Computed values

Within LDA, a sheet of indium(II) telluride (InTe) is found to have an electron affinity χ of 3.95 eV.
Mn$_2$Cu$_3$ [I4/mmm] (+0.5% uniaxial deformation along [100]) was studied in PBEsol, where its unit cell dimension c equals 13.66 Å, its volumetric mass density equals 8.128 g cm⁻³, its mean nearest-neighbour distance equals 2.511 Å, its shortest Mn nearest-neighbour distance equals 2.516 Å, its longest Mn–neighbour distance in the first coordination sphere equals 3.013 Å and its mean transverse strain ε$_{trans}$ equals -0.251 %.
Experimentally, FeTaO4 (P42/mnm) has an ordered moment of 2.96 μB (for Fe, 77 K). iron orthotantalate (FeTaO$_4$) [F222] was studied in r2SCAN+rVV10, where its maximum site-projected spin moment equals 3.998 μB.
W$_2$MoO$_9$ [P$\bar{3}$m1] was studied in PBEsol, where its V/N equals 13.7 A^3/atom.